Simulation summary

- hydroxylated monoclinic HfO2(-111) surface (2.3 terminal OH/nm², 2.3 bridging OH/nm²), surface Hf atom (bonded to 6 O, and to F of the adsorbate; 1.9 Å below the adsorbate-free surface's top heavy atom) beside intact adsorbed HF, surface coverage 0.76 nm⁻²: HSE06 ΔSCF on r2SCAN+rVV10 geometries (remark: its lab check passed, but had no case like this; at best metastable, as a reacted form is lower; less sure for a transition metal in a compound) Hf 4f7/2 core-level shift with respect to the substrate line 0.32 eV
- gaseous methoxo(methyl)bis(methylcyclopentadienyl)hafnium (Hf(MeCp)2Me(OMe)), Hf atom (bonded to O and 11 C), isolated, in vacuum: r2SCAN ΔSCF on r2SCAN+rVV10 geometries (remark: its lab check passed, but lacked some of these elements; less sure for a transition metal in a compound) Hf 4f7/2 XPS peak shift in binding energy, referenced to Hf with 4 bonded Cl neighbours in HfCl4 vapour -3.44 eV, ΔBE_initial(Hf 4f7/2) vs. Hf bonded to 4 Cl in HfCl4(g) -2.89 eV, core-hole screening part of the Hf 4f7/2 CLS relative to Hf coordinated to 4 Cl in an isolated HfCl4 molecule -0.55 eV